DFT results

Q: What does DFT-HSE06 give for interstitial O near the interface of monoclinic HfO2(001) on amorphous SiO2 (0.3 Å into the monoclinic HfO2 from interface 2, bonded to 2 O at charge +2, bonded to 2 Hf + 1 Si at charge -2) (remark: one site in one model; this method missed its lab check)?
A: The effective correlation energy U (charge -1) is -0.60 eV.

Task: estimate the DFT-HSE06 result for V_Si near the interface of ZrO2/SiO2 on Si(001) (on the Si side, 1.7 Å from interface 1 (SiO2 on the top (001) face of Si), site with 4 Si nearest neighbors) (remark: one site in one model; a nearby site is lower; a lower state of another sort isn't counted; the defect moves or rebonds away from this site; includes a wider rearrangement of the stack; this method missed its lab check).
Answer: effective correlation energy U (charge +1) 0.40 eV and effective correlation energy U (charge 0) 0.27 eV

Task: estimate the DFT-HSE06 result for H_i in the interfacial region of GeO2 on Ge(111) (depth of 1.2 Å in amorphous GeO2 from interface 1, 1 O neighbor(s) in charge state +1, 1 O neighbor(s) in charge state -1) (remark: one site in one model; the H stays a proton, with its electrons on the stack's own atoms; this method missed its lab check).
Answer: effective correlation energy U (charge 0) -0.23 eV

Task: estimate the HISS result for C substituting for Si near the SiO2/4H-SiC interfaces on the (0001) and (000-1) faces, model 3 (0.8 Å into 4H-SiC from interface 1, the Si face (0001) against SiO2, site bonded to 3 C + 1 O) (remark: one site in one model; its rebonding leaves an atom further out short of a bond; the same calculation in HSE06 missed its lab check).
Answer: effective correlation energy U (charge +1) -0.26 eV

Task: estimate the DFT-HSE06 result for interstitial O near the Al2SiO5/GaN(0001) interface (3.1 Å into the amorphous Al2SiO5 from interface 2, the N face, (000-1), of GaN against Al2SiO5, bonded to 1 Al + 1 O at charge +1, bonded to 1 Al + 1 Si at charge -2) (remark: one site in one model; includes a wider rearrangement of the stack; the defect moves or rebonds away from this site; this method missed its lab check).
Answer: effective correlation energy U (charge -1) -0.43 eV

Q: What does DFT-r2SCAN give for an N vacancy near the interface of amorphous Al2O3 on amorphous Si3N4 (3.1 Å into the amorphous Si3N4 from interface 2, at a site bonded to 3 Si) (remark: one site in one model; not converged with the cell's size; the same calculation in HSE06 missed its lab check)?
A: The effective correlation energy U (charge 0) is -0.67 eV.

Task: estimate the HISS result for O_i point defect near the interface of a-Al2O3 on a-In3GaZn2O8 (3.6 Å into the amorphous Al2O3 from interface 1, bonded to 1 Al + 1 In + 1 O at charge +1, bonded to 3 Al at charge -2) (remark: one site in one model; not converged with the cell's size; the same calculation in HSE06 missed its lab check).
Answer: effective correlation energy U (charge -1) -0.20 eV

Task: estimate the DFT-r2SCAN result for an As vacancy near the interface of pseudomorphic Al0.25Ga0.75As on GaAs(001) (9.2 Å into the GaAs from interface 1, at a site bonded to 4 Ga) (remark: one site in one model; the defect moves or rebonds away from this site; not converged with the cell's size; the same calculation in HSE06 missed its lab check).
Answer: effective correlation energy U (charge -1) 0.33 eV and effective correlation energy U (charge -2) -0.24 eV

Q: What does DFT-r2SCAN give for substitutional N on an O site near the amorphous HfO2/amorphous In3GaZn2O8 interface (site in the amorphous In3GaZn2O8 film, 6.4 Å off interface 1, bonds to 1 gallium, 2 indium and 1 zinc) (remark: one site in one model; includes a wider rearrangement of the stack; not converged with the cell's size; its depth differs with its charge; the same calculation in HSE06 missed its lab check)?
A: The effective correlation energy U (charge +4) is 0.21 eV and the effective correlation energy U (charge +3) is -0.14 eV.

Q: What does DFT-r2SCAN give for a vacancy on the Si site near the Al2O3-on-4H-SiC(0001) interface (Al2O3 on carbon-face (000-1) 4H-SiC, site in the SiC 4.0 Å away from interface 2, with 4 nearest-neighbour C) (remark: one site in one model; the defect moves or rebonds away from this site; includes a wider rearrangement of the stack; involves a charge that breaks a bond of the interface's own; the same calculation in HSE06 missed its lab check)?
A: The effective correlation energy U (charge +1) is 0.30 eV.

Q: What does TASK give for interstitial H near the interface of SiO2 on relaxed Si0.75Ge0.25(001) (8.6 Å into the Si0.75Ge0.25 from interface 1, bonded to 2 Si at charge +1, bonded to 1 Si at charge -1) (remark: one site in one model; its depth differs with its charge; the same calculation in HSE06 missed its lab check)?
A: The effective correlation energy U (charge 0) is -0.37 eV.

Task: estimate the TASK result for substitutional S on the O site near the interface of amorphous HfO2 on monolayer WS2 (0.7 Å deep in the a-HfO2 layer measured from interface 1, bonded to 2 Hf) (remark: one site in one model; not converged with the cell's size; the same calculation in HSE06 missed its lab check).
Answer: effective correlation energy U (charge +1) -0.81 eV

Task: estimate the HISS result for V_Ga near the interface of Al2O3 with the (110) face of In0.5Ga0.5As (In0.5Ga0.5As side of interface 2, 9.1 Å in, lower In0.5Ga0.5As (110) face against Al2O3, 4 As first neighbours) (remark: one site in one model; the defect moves or rebonds away from this site; the same calculation in HSE06 missed its lab check).
Answer: effective correlation energy U (charge +2) -0.65 eV, effective correlation energy U (charge +1) 1.40 eV, effective correlation energy U (charge 0) -0.34 eV and effective correlation energy U (charge -1) -0.33 eV

Task: estimate the HISS result for O_i point defect near the interface of a-Al2O3 on a-InGaZnO4 (1.5 Å into the amorphous InGaZnO4 from interface 2, bonded to 1 In + 2 O at charge +2, bonded to 1 Al + 1 Ga + 1 In + 1 Zn at charge -2) (remark: one site in one model; includes a wider rearrangement of the stack; not converged with the cell's size; its depth differs with its charge; the same calculation in HSE06 missed its lab check).
Answer: effective correlation energy U (charge -1) -1.14 eV

Q: What does DFT-r2SCAN give for an O vacancy near the SiO2/polar-Al0.25Ga0.75N interfaces (4.4 Å inside a-SiO2, from interface 1, the metal face (0001) of Al0.25Ga0.75N against SiO2, at a 2-fold Si-coordinated site) (remark: one site in one model; includes a wider rearrangement of the stack; not converged with the cell's size; the same calculation in HSE06 missed its lab check)?
A: The effective correlation energy U (charge +1) is 0.85 eV.

Task: estimate the TASK result for interstitial N near the interface of SiO2 on Si3N4 (1.2 Å into the amorphous SiO2 from interface 1, bonded to 1 N at charge +3, bonded to 3 Si at charge -3) (remark: one site in one model; includes a wider rearrangement of the stack; the defect moves or rebonds away from this site; not converged with the cell's size; its depth differs with its charge; the same calculation in HSE06 missed its lab check).
Answer: effective correlation energy U (charge -2) -1.97 eV

Task: estimate the HISS result for O_i point defect near the interface of a-Al2O3 on a-InGa3Zn2O8 (site 2.2 Å deep on the a-InGa3Zn2O8 side of interface 1, coordination 1 Al + 1 In + 1 Zn for q = +2, 2 Al + 1 Ga + 1 Zn for q = -2) (remark: one site in one model; includes a wider rearrangement of the stack; the defect moves or rebonds away from this site; not converged with the cell's size; its depth differs with its charge; the same calculation in HSE06 missed its lab check).
Answer: effective correlation energy U (charge 0) 2.37 eV and effective correlation energy U (charge -1) -2.30 eV

Q: What does HISS give for an interstitial Fe defect in the near-interface region of model 2 of the SiO2/Si(001) stack (interface 1, 1.5 Å deep in Si, 4 bonded O neighbours when charged +2, 6 bonded Si when charged -2) (remark: one site in one model; includes a wider rearrangement of the stack; its rebonding leaves an atom further out short of a bond; the defect moves or rebonds away from this site)?
A: The effective correlation energy U (charge -1) is 0.34 eV.

Task: estimate the HISS result for a-HfO2/a-Al2O3 interface with a nearby oxygen vacancy (interface 1, depth 0.9 Å into a-Al2O3, CN(Al) = 2, CN(Hf) = 1) (remark: one site in one model; a lower structure may be missing; the same calculation in HSE06 missed its lab check).
Answer: effective correlation energy U (charge +1) -0.57 eV

Task: estimate the TASK result for substitutional C on an Hf site near the amorphous HfO2/amorphous InGaZn4O7 interface (1.2 Å deep in the a-HfO2 layer measured from interface 1, bonded to 5 O) (remark: one site in one model; includes a wider rearrangement of the stack; involves a charge at which the stack's own anions bond to each other; the same calculation in HSE06 missed its lab check).
Answer: effective correlation energy U (charge +1) -1.56 eV

Q: What does TASK give for a Ge vacancy near the interface of a pseudomorphic Ge layer grown on Si(001) (2.2 Å from interface 1 into the Ge, bonded to 4 Ge atoms) (remark: one site in one model; the same calculation in HSE06 missed its lab check)?
A: The effective correlation energy U (charge -1) is 0.31 eV.

Task: estimate the DD-PBE0 result for O at an interstitial site in amorphous In-Ga-Zn oxide (In:Ga:Zn = 5:1:6 at. ratio) (site that relaxes to a peroxide ion in charge state 0, with one O bonded to two Zn at 1.97 and 1.99 Å and the second O to two In at 2.15 and 2.24 Å) (remark: a learned potential made the glass; not checked against measurements, and a related check on crystals missed; a single hole may be bound too weakly; one site in one model; includes a lasting rearrangement of the glass; a lower form of another sort isn't counted).
Answer: effective correlation energy U -1.45 eV

Q: What does HISS give for O_i in the interfacial region of HfO2 on Ge(001) (0.5 Å into the Ge from interface 1, the upper (001) face of Ge against HfO2, bonded to 2 Ge at charge +2, bonded to 1 Ge + 1 Hf at charge -2) (remark: one site in one model; includes a wider rearrangement of the stack; the defect moves or rebonds away from this site; not converged with the cell's size; its depth differs with its charge; the same calculation in HSE06 missed its lab check)?
A: The effective correlation energy U (charge 0) is 1.67 eV and the effective correlation energy U (charge -1) is -1.42 eV.

Q: What does HISS give for V_O near the a-Al2O3/1L-MoS2 interface (6.3 Å deep in the a-Al2O3 layer measured from interface 2, bonded to 3 Al) (remark: one site in one model; includes a wider rearrangement of the stack; not converged with the cell's size; an unsure charge correction; a lower structure may be missing; the same calculation in HSE06 missed its lab check)?
A: The effective correlation energy U (charge +1) is -2.73 eV.

Task: estimate the DFT-HSE06 result for an In vacancy near the Al2O3/InP(001) interface with In termination (IF 1, upper cation-terminated (001) InP face against Al2O3, depth 3.5 Å in InP, NN: 4 P) (remark: one site in one model; includes a wider rearrangement of the stack; this method missed its lab check).
Answer: effective correlation energy U (charge -2) -0.72 eV

Task: estimate the TASK result for an In vacancy near the HfO2/InAs(001) interface with In termination (in InAs, 0.2 Å from HfO2/InAs interface 2, lower cation-terminated InAs(001) face, site coordinated by 2 As and 3 O) (remark: one site in one model; includes a wider rearrangement of the stack; the defect moves or rebonds away from this site; not converged with the cell's size; the same calculation in HSE06 missed its lab check).
Answer: effective correlation energy U (charge -2) -0.03 eV

Task: estimate the DFT-HSE06 result for an O vacancy close to the o-Hf0.5Zr0.5O2(100)/a-Al2O3 heterointerface (2.3 Å deep in the a-Al2O3 layer measured from interface 1, bonded to 3 Al) (remark: one site in one model; a lower structure may be missing; this method missed its lab check).
Answer: effective correlation energy U (charge +1) -1.01 eV

Task: estimate the DFT-r2SCAN result for interstitial O near the interface of amorphous ZrO2 on amorphous Al2O3 (1.5 Å into the amorphous Al2O3 from interface 1, bonded to 1 Al + 3 Zr at charge +2, bonded to 3 Al + 1 Zr at charge -2) (remark: one site in one model; includes a wider rearrangement of the stack; not converged with the cell's size; the same calculation in HSE06 missed its lab check).
Answer: effective correlation energy U (charge -1) -1.38 eV

Task: estimate the HSE06 (relaxed in HSE06) result for self-trapped holes (a peroxide at charge +2) in amorphous Ga-Zn oxide (Ga:Zn = 1:1) (on atoms within a few Å of an O site at the top of the valence band, originally bonded to Ga at 1.99 Å, Zn at 2.00 Å, Zn at 2.04 Å, Ga at 2.05 Å) (remark: a learned potential made the glass; not checked against measurements, and a related check on crystals missed; one site in one model).
Answer: effective correlation energy U -0.98 eV

Q: What does HISS give for substitutional Zn on an Hf site near the amorphous HfO2/amorphous InGa3Zn2O8 interface (1.7 Å deep in the a-HfO2 layer measured from interface 1, bonded to 6 O) (remark: one site in one model; involves a charge at which the stack's own anions bond to each other; not converged with the cell's size; the same calculation in HSE06 missed its lab check)?
A: The effective correlation energy U (charge -1) is -0.99 eV.

Task: estimate the HISS result for V_O near the a-SiO2/1L-MoS2 interface (7.3 Å deep in the a-SiO2 layer measured from interface 2, bonded to 2 Si) (remark: one site in one model; not converged with the cell's size; the same calculation in HSE06 missed its lab check).
Answer: effective correlation energy U (charge +1) -2.49 eV

Q: What does DFT-HSE06 give for an As vacancy near the interface of pseudomorphic In0.5Al0.5As on In0.5Ga0.5As(001) (2.2 Å into the In0.5Al0.5As from interface 1, at a site bonded to 2 Al + 2 In) (remark: one site in one model; includes a wider rearrangement of the stack; this method missed its lab check)?
A: The effective correlation energy U (charge -1) is 0.63 eV.